Calculated properties

We ran r2SCAN+rVV10 on a free-standing (201) film of 5 cation layers cut from antipolar orthorhombic (Pbca) ZrO2 (indexed on a 10.1 × 5.3 × 5.1 Å cell, bare) (remark: not checked against measurements; it may have no barrier to the lower form; only metastable) and found that its effective co-ordination number of cation layer 1, counting inwards from the face whose vacuum level is higher is 5.3, its effective co-ordination number of cation layer 2, counting inwards from the face whose vacuum level is higher is 6.4, its effective co-ordination number of cation layer 3, counting inwards from the face whose vacuum level is higher is 6.8, its effective co-ordination number of cation layer 4, counting inwards from the face whose vacuum level is higher is 6.5 and its effective co-ordination number of cation layer 5, counting inwards from the face whose vacuum level is higher is 4.9. We ran r2SCAN on r2SCAN+rVV10 geometries on the reaction Al-O + CH3OH → Al-OCH3 + H-O of one molecule with one Al-O bond in amorphous Al2O3 (at one 1.73 Å bond picked for a low transition state, with the attacked Al bonded to 4 O, and the leaving O to 3 Al at angles of 127° and 134° to the bond) (remark: not checked against measurements; a learned potential made the glass; other bonds change too; the search is unsure in glasses with a metal; includes a lasting rearrangement of the glass) and found that its energy of the pre-reaction complex relative to the gas-phase molecule and the bare glass is 1.33 eV. We ran r2SCAN+rVV10 on the reaction [C2H3O2]* + HfCp2Cl2 → Cl* + [C2H3O2]Hf(C5H5)2Cl* (HfCp2Cl2 = dichlorobis(cyclopentadienyl)hafnium) at a full inhibitor layer of acetic acid (bound by AcOH → C2H3O2* + ½ H2; 6.7 per nm²) on clean Cu(111) surface (slab cell with a surface area of 1.48 nm²) (remark: a surface atom is drawn up, over an unknown barrier; an unconfirmed saddle) and found that its r‡(Hf–O) for the reacting atoms is 3.01 Å, its r‡(Hf–Cl) for the reacting atoms is 2.46 Å and its r‡(Cl–Cu) for the reacting atoms is 4.15 Å. When the aqueous cleavage of the Si-N bond of Si(NH2)2F-NH2 (a cluster model of silicon nitride) by water (helped by H3PO4) (3 further explicit waters, etchant at 1 mol/L, an alternative to the lowest path found, associative path) is calculated with PBE0-D3(BJ)/SMD//B3LYP-D4 (remark: this method missed its lab check; ωB97M-V's Si-N barriers are far below those from measured etch rates), the free energy of activation ΔG_act (25 °C, max. rise from reactants or any prior minimum) is 102.7 kJ mol⁻¹. We ran transition-state theory on rev-vdW-DF2//r2SCAN+rVV10 on the reaction AsH3(g) → AsH2* + H* (dissociative adsorption) at two bonded surface atoms (bare Ge and bare Ge) on otherwise hydrogen-covered silicon (110) surface (lateral cell area of 1.25 nm²) (remark: r2SCAN+rVV10 missed its lab check on barriers) and found that its common logarithm of the barrier-crossing frequency per free site, in s⁻¹, from the gas at 1 Torr and 400 °C is 1.4, its common logarithm of the barrier-crossing frequency per free site, in s⁻¹, from the gas at 1 Torr and 600 °C is 1.7, its common logarithm of the barrier-crossing frequency per free site, in s⁻¹, from the gas at 1 Torr and 800 °C is 1.9, its common logarithm of the barrier-crossing frequency per free site, in s⁻¹, from the gas at 1 Torr and 1000 °C is 2.1, its log10 k (s⁻¹) for barrier crossing from the adsorbed state, 400 °C is 8.3 and its log10 k (s⁻¹) for barrier crossing from the adsorbed state, 600 °C is 9.3. When gaseous V(SH)⁻ (quartet, anion of: (sulfanyl)vanadium) is calculated with ωB97X-D3(BJ), the harmonic wavenumber of normal mode 1 of 3 in order of increasing frequency is 290 cm⁻¹, the harmonic wavenumber of normal mode 2 of 3 in order of increasing frequency is 464 cm⁻¹ and the harmonic wavenumber of normal mode 3 of 3 in order of increasing frequency is 2703 cm⁻¹. When a sulfur substitutional adjacent to a carbon substitutional in diamond cubic Si (charge +1, C3v symmetry, atom: the defect's C, with 3 Si as neighbours) is calculated with r²SCAN, the on-site force constant along the stiffest axis (all other atoms fixed) is 19.4 eV/Å², the middle eigenvalue of the on-site force-constant matrix with all other atoms held fixed is 19.1 eV/Å² and the smallest eigenvalue of the on-site force-constant matrix with all other atoms held fixed is 5.85 eV/Å². We ran LAK on r2SCAN geometries on a Ga atom (bonded to 5 O; 2.70 Å from the defect) at interstitial H (charge -1; as a hydroxyl; nearest metals Ga at 2.4 Å, In at 2.4 Å, Ga at 2.4 Å, In at 2.7 Å and Ga at 2.7 Å) in amorphous InGaO_x (In/Ga = 2/1) (remark: such values missed their lab check; a learned potential made the glass; the structure isn't a minimum in HSE06; metals trap two of the electrons, and in HSE06 such forms are almost never as stable as charge +1) and found that its ⁷¹Ga quadrupole coupling constant (C_Q) is -24.7 MHz. When Al at the Σ3(111)[1-10] coherent twin boundary in fcc Rh (with 1.33 solute atoms per square nanometre) is calculated with GGA-PBEsol (remark: the same calculation in r2SCAN missed its lab check), the min. E_seg, E(most stable segregation site) − E(most stable site in bulk Rh) is -0.08 eV. When the aqueous oxidation of the Si-Ge bond of Si(OH)3-GeH3 (a cluster model of SiGe) by H2O2 (3 further explicit waters, etchant at 1 mol/L, multistep oxidation) is calculated with ωB97M-V/SMD//B3LYP-D4 (remark: this method missed its lab check; ωB97M-V's barriers for Ge and SiGe are far above those from measured etch rates), the gas-phase electronic component of the free-energy barrier at 25 °C is -34.1 kJ mol⁻¹, the continuum solvation contribution to the Gibbs energy of activation at 25 °C is 65.7 kJ mol⁻¹, the zero-point energy contribution to the Gibbs free energy of activation at 25 °C is 6.1 kJ mol⁻¹, the thermal enthalpy component of the free energy barrier at 25 °C is -5.3 kJ mol⁻¹ and the entropy correction (-TΔS) to the Gibbs activation energy at 25 °C is 63.5 kJ mol⁻¹. We ran PBE0-D3(BJ)//ωB97X-D3(BJ) on the gas-phase ion-pair formation e⁻ + Hdmae → NMe2⁻ + CH2CH2OH⁺ (rearranged) + e⁻ (parent molecule: 2-dimethylaminoethanol) (remark: not checked against measurements) and found that its minimum energy thermochemically required for the reaction at 0 K is 9.25 eV. When gaseous Zr(NEtMe)3 (name: tris(ethylmethylamido)zirconium) is calculated with r2SCAN-D4//ωB97X-D3(BJ) (remark: not checked against measurements), the vertical ionization potential is 5.11 eV and the adiabatic ionization potential with rearrangement of the cation is 4.74 eV.